* Ru2NiSi6 (I4/mmm): DFT (r2SCAN) average DOS within approximately ±0.2 eV of the Fermi level 0.443 states/eV per atom
* monoclinic GeNiPt3Si3 (No. 6), uniaxial [100] strain of +2%: RPBE average DOS within approximately ±0.2 eV of the Fermi level 0.275 states/eV per atom
* orthorhombic O6Pb2SbV (No. 38): DFT-PBEsol average DOS within approximately ±0.2 eV of the Fermi level 0.294 states/eV per atom, spin polarization near the Fermi level 83.19 %
* orthorhombic C2Ge2PbSi3 (No. 35), uniaxial [001] strain of -1%: LAK average DOS within approximately ±0.2 eV of the Fermi level 0.252 states/eV per atom
* cubic indium aluminum oxide InAlO3 (No. 221): DFT-PBE average DOS within approximately ±0.2 eV of the Fermi level 0.228 states/eV per atom
* orthorhombic AsCoPdSb (No. 25), (001) plane strained biaxially by +1.2%: WC (remark: doubtful: the k-mesh, or the interpolation on it, may be too coarse) average DOS within approximately ±0.2 eV of the Fermi level 0.613 states/eV per atom
* monoclinic GeNiPdSi (No. 6), +4.5% (001) biaxial strain, out-of-plane dimension fixed: DFT (r2SCAN) average DOS within approximately ±0.2 eV of the Fermi level 0.258 states/eV per atom
* Sr2BiNbO6 (P4/mmm): DFT-PBEsol average DOS within approximately ±0.2 eV of the Fermi level 0.122 states/eV per atom
* monoclinic GePdSiZr (No. 6), at the lattice parameters of ZrNiGeSi: DFT-PBEsol average DOS within approximately ±0.2 eV of the Fermi level 0.492 states/eV per atom
* PtPdGe2 (Pmc21): optB88-vdW average DOS within approximately ±0.2 eV of the Fermi level 0.280 states/eV per atom
* tetragonal intermetallic RuRhAl2 (No. 123), uniaxial [110] strain of +2%: TPSS average DOS within approximately ±0.2 eV of the Fermi level 0.434 states/eV per atom, Fermi velocity averaged over the Fermi surface 5.158 10⁵ m/s
* orthorhombic palladium nickel titanium silicide PdNi3Ti2Si2 (No. 25): DFT-PBE average DOS within approximately ±0.2 eV of the Fermi level 0.559 states/eV per atom
* orthorhombic AlAsBSb (No. 25): revPBE average DOS within approximately ±0.2 eV of the Fermi level 0.059 states/eV per atom
* cubic intermetallic Ni2CuSn (No. 216), pressure: 3 GPa: r2SCAN+rVV10 average DOS within approximately ±0.2 eV of the Fermi level 0.514 states/eV per atom, Fermi velocity averaged over the Fermi surface 6.612 10⁵ m/s
* monoclinic C2N2NbTi5 (No. 5), (001) plane strained biaxially by -1%: DFT (r2SCAN) average DOS within approximately ±0.2 eV of the Fermi level 0.571 states/eV per atom, strain energy 3.640 meV per atom, average in-plane stress (σ_xx + σ_yy)/2 (tensile > 0) -4.880 GPa
* monoclinic zirconium tungsten molybdenum nitride ZrWMo2N4 (No. 10), pressure: 4.5 GPa: DFT (LDA) average DOS within approximately ±0.2 eV of the Fermi level 0.447 states/eV per atom